{"compound": "monoclinic LaY3S6", "space_group": "P2_1/m", "method": "an optimally tuned hybrid with spin-orbit coupling", "calculated band gap [eV]": 2.28}
{"compound": "AgAlGeSe4", "space_group": "I-4", "system": "(101) surface", "method": "DFT-r2SCAN", "surface energy [J/m²]": 0.45}
{"compound": "chalcopyrite MgSnP2 (103)", "method": "r²SCAN+rVV10", "surface energy [J/m²]": 0.98}
{"compound": "tetragonal ordered Cd0.5Zn0.5S (102)", "space_group": "I-42d", "method": "DFT-r2SCAN", "surface energy [J/m²]": 0.49}
{"compound": "Co-åkermanite (Ca2CoSi2O7)", "method": "DFT-r2SCAN", "density [g/cm³]": 3.34, "energy above competing phases [meV/atom]": 38, "cohesive energy [eV/atom]": 6.07}
{"compound": "tetragonal Cu7PtP8N16", "space_group": "I-4", "method": "B3LYP", "volume [Å³ per atom]": 10.1}
{"compound": "Ti6AuSb", "space_group": "Pm-3", "system": "(221) surface", "method": "DFT-r2SCAN", "work function [eV]": 3.62}
{"compound": "rhombohedral ordered CdTe0.2Se0.8 (11-26)", "space_group": "R3m", "method": "r²SCAN+rVV10", "surface energy [J/m²]": 0.52}
{"compound": "orthorhombic La3VO6", "space_group": "Cmc2_1", "method": "r²SCAN+U", "shear modulus [GPa]": 45, "Young's modulus [GPa]": 120}
{"compound": "trigonal Ni25Si9", "space_group": "P-3", "method": "DFT (LDA)", "density [g/cm³]": 8.16, "energy above competing phases [meV/atom]": 23, "states at Fermi level [per eV per atom]": 0.55}
{"compound": "BaLaO", "space_group": "P4/nmm", "method": "DFT-PBEsol", "volume [Å³ per atom]": 36.6}
{"compound": "cubic Co2GeO4 (cobalt orthogermanate)", "space_group": "Fd-3m", "method": "r²SCAN+U", "volume [Å³ per atom]": 10.3}
{"compound": "orthorhombic Zr4CuN2 (130)", "space_group": "Cmcm", "method": "DFT-r2SCAN", "work function [eV]": 3.54}
{"compound": "cubic Mg3Ta2Al18", "space_group": "Fd-3m", "method": "r²SCAN, from the Fermi surface", "mean plasma frequency [eV]": 2.38}
{"compound": "CaGa2B2O7", "space_group": "Cmcm", "system": "(110) surface", "method": "DFT-r2SCAN", "surface energy [J/m²]": 0.98}
{"compound": "tetragonal CoGa2O4 (cobalt gallate)", "space_group": "P4_122", "method": "DFT-r2SCAN", "formation energy [eV per atom]": -1.83}
{"compound": "Zn2HfO4", "space_group": "C2/m", "method": "an optimally tuned hybrid (PBE-based, with a spin-orbit correction)", "calculated excess of the least direct gap over the band gap, by the optimally tuned hybrid [eV]": 0.00}
{"compound": "MgZnSe2", "space_group": "Pmn21", "system": "Bi on Se's site", "method": "the study of a defect (r²SCAN+rVV10, against HSE06's band edges)", "defect's formation energy in mid-gap, under the growth that favours it [eV]": 1.82, "defect's formation energy in mid-gap on its cheapest site, under the growth that favours it [eV]": 1.82}
{"compound": "monoclinic AgAs2", "space_group": "P2_1/c", "method": "DFT-r2SCAN", "volume [Å³ per atom]": 22.9}
{"compound": "Lu2W3O12", "space_group": "Pbcn", "method": "DFT-r2SCAN", "density [g/cm³]": 5.29, "energy above competing phases [meV/atom]": -5, "cohesive energy [eV/atom]": 6.75}
{"compound": "cubic ordered InSb0.125As0.875", "space_group": "F-43m", "method": "r²SCAN+rVV10", "density [g/cm³]": 5.62, "energy above competing phases [meV/atom]": 12, "cohesive energy [eV/atom]": 3.17}
{"compound": "TlVCl3", "space_group": "P63/mmc", "system": "(21-30) surface", "method": "r²SCAN+rVV10", "surface energy [J/m²]": 0.25}
{"compound": "orthorhombic MgTiN2", "space_group": "Pnma", "system": "neutral missing N atom", "method": "DFT-r2SCAN", "change of the net moment by a vacancy [μB]": 0.00}
{"compound": "tetragonal Th5PSe4 (110)", "space_group": "I4/mmm", "method": "DFT-r2SCAN", "surface energy [J/m²]": 0.70}